DFT results

CAM-B3LYP gives Rb2LaYO4 in P2/m, #10 a mean atomic volume of 18.6 Å³/atom.
PET-OMAD-S (machine-learned potential) gives Cu2HgSnSe3Te in Cm (-1.5% biaxial strain in the (010) plane) (remark: without LO-TO splitting) a top zone-centre optical mode of 220 cm⁻¹.